Computed values

formula & case & theory & remark & result \\
\hline
vacancy-compensated Sr-doped Pca2₁ Hf$_{0.5}$Zr$_{0.5}$O$_{2}$, Sr on 6.25% of cation sites and vacancies on 3.12% of O sites & (111) film, in-plane biaxial strain +2%, a single quasi-random Hf$_{15}$Zr$_{15}$Sr$_{2}$O$_{62}$ configuration, best (lowest) unconstrained path found for reversing P in 32 f.u. & HSE06 on r²SCAN+rVV10 geometries & - & calculated band gap E$_{g}$ (at the transition state) 5.41 eV \\
monoclinic P21/c ZrO$_{2}$ with 3.12% cation-site Zn doping and 1.56% of O sites vacant for charge compensation & epitaxially strained to the (001) plane of the polar phase at +2% biaxial strain, in its own lowest-energy orientation, single Zr$_{31}$ZnO$_{63}$ SQS & LDA & not checked against measurements & calculated band gap E$_{g}$ (counting any defect levels) 3.63 eV \\
monoclinic (P21/c) ZrO$_{2}$ with Sc on 6.25% of cation sites and H on 3.12% of anion sites & relaxed lattice parameters and positions (zero stress), one Zr$_{30}$Sc$_{2}$O$_{62}$H$_{2}$ SQS, no configurational averaging & HSE06 on r²SCAN+rVV10 geometries & not checked against measurements & calculated band gap E$_{g}$ (counting any defect levels) 5.33 eV \\
monolayer GaSe-type InS on a polar α-In$_{2}$Se$_{3}$-type Ga$_{2}$Se$_{3}$ monolayer & GaSe-type InS on the polar layer's sixfold side, polar-layer dipole pointing away from it, 1×1 on 1×1, polar layer strained to fit & optB86b-vdW & not checked against measurements & calculated band gap E$_{g}$ 0.88 eV \\
(Ge, Ce) co-doped monoclinic ZrO$_{2}$ (P21/c) with 3.12% Ge and 3.12% Ce on the cation sites & relaxed lattice parameters and positions (zero stress), one Zr$_{30}$GeCeO$_{64}$ SQS, no configurational averaging & r²SCAN+rVV10 & not checked against measurements & calculated band gap E$_{g}$ (counting any defect levels) 2.50 eV \\
polar orthorhombic (Pca21) Hf0.5Zr0.5O2 with Ba on 6.25% of the cation sites and compensating vacancies on 3.12% of the O sites & clamped to the polar phase's (001) plane at +2% biaxial strain, in its own lowest orientation, one quasi-random Hf15Zr15Ba2O62 cell & HSE06 on r²SCAN+rVV10 geometries & not checked against measurements & calculated band gap E$_{g}$ (counting any defect levels) 5.31 eV \\
wurtzite AlN with Zn on 16.7% of the cation sites and Zr on 16.7% of the cation sites & (0001) film at +2% biaxial strain, one quasi-random Al32Zn8Zr8N48 cell, lowest unconstrained path found for polarization reversal in 48 formula units & HSE06 on r²SCAN+rVV10 geometries & - & calculated band gap E$_{g}$ (at the transition state) 2.92 eV \\
vacancy-compensated Gd-doped Pca2₁ HfO$_{2}$, Gd on 12.5% of cation sites and vacancies on 3.12% of O sites & uniform cation-plane-crossing switching path through Pbcm (oxygen crosses), (111) film, ε$_{biax}$ = -2%, one quasirandom Hf$_{28}$Gd$_{4}$O$_{62}$ cell & HSE06 on r²SCAN+rVV10 geometries & 4f levels left out & calculated band gap E$_{g}$ (at the transition state) 4.79 eV \\
polar o-Hf$_{0.5}$Zr$_{0.5}$O$_{2}$ co-doped on the cation sublattice with Ca (3.12%) and Ta (6.25%) & fully relaxed, one Zr$_{15}$Hf$_{14}$Ta$_{2}$CaO$_{64}$ SQS, uniform shift-across (SA) switching path through Pbcm, O passing through the cation planes & HSE06 on r²SCAN+rVV10 geometries & - & calculated band gap E$_{g}$ (at the transition state) 5.21 eV \\
ferroelectric orthorhombic HfO$_{2}$ (space group Pca21) with 1.56% of the anion sites occupied by N and 1.56% by F & no applied stress, Hf$_{32}$O$_{62}$NF supercell, polarization reversed uniformly by way of the tetragonal phase & HSE06 on r²SCAN+rVV10 geometries & - & calculated band gap E$_{g}$ (at the transition state) 5.85 eV \\
cation-deficient wurtzite AlN with 2.08% of cation sites vacant to compensate Zr on 6.25% of cation sites & uniform switching path through layered-hexagonal, (0001) film, ε$_{biax}$ = -2%, one quasirandom Al$_{44}$Zr$_{3}$N$_{48}$ cell & HSE06 on r²SCAN+rVV10 geometries & - & calculated band gap E$_{g}$ (at the transition state) 3.61 eV \\
tetragonal P42/nmc Hf$_{0.75}$Zr$_{0.25}$O$_{2}$ with Ge substituting 6.25% of the cations & relaxed lattice parameters and positions (zero stress), one Hf$_{23}$Zr$_{7}$Ge$_{2}$O$_{64}$ SQS, no configurational averaging & r²SCAN+rVV10 & not checked against measurements & calculated band gap E$_{g}$ (counting any defect levels) 4.82 eV \\
8-formula-unit perovskite SrTiO$_{3}$ cell containing 1 In and 1 Nb in place of Ti atoms & most stable of the configurations tested, unstressed, P1 space group & HSE06 on r²SCAN+rVV10 geometries & not checked against measurements & calculated band gap E$_{g}$ 3.43 eV \\
Na and Y co-doped wurtzite ZnO (4.17% and 4.17% of cation sites, respectively) & cell relaxed to zero stress, single Zn$_{44}$Na$_{2}$Y$_{2}$O$_{48}$ SQS, lowest-energy polarization inversion path found with no imposed uniformity, 48 f.u. & HSE06 on r²SCAN+rVV10 geometries & - & calculated band gap E$_{g}$ (at the transition state) 2.66 eV \\
polar o-ZrO$_{2}$ co-doped on the cation sublattice with Ge (6.25%) and Sn (6.25%) & stress-free, one Zr$_{28}$Ge$_{2}$Sn$_{2}$O$_{64}$ SQS, homogeneous ferroelectric reversal along the tetragonal-mediated path & HSE06 on r²SCAN+rVV10 geometries & - & calculated band gap E$_{g}$ (at the transition state) 5.26 eV \\
a 4-layer stack of GaSe in AbbA BccB CaaC AccA stacking & sites lettered from the bottom, anions in capitals & rev-vdW-DF2 & not checked against measurements & calculated band gap E$_{g}$ 1.03 eV \\